Calculated properties

## BeAl2S4 (I-42m)
DFT-HSE06 results
E_form: -1.2 eV per atom

## BiScS3 (Pnma)
r2SCAN+rVV10 results
E_form: -1.3 eV per atom

## SrGd2O4 (Pnma)
DFT-r2SCAN results
E_form: -3.5 eV per atom

## TaVO4 (I41md)
DFT-r2SCAN results
E_form: -2.9 eV per atom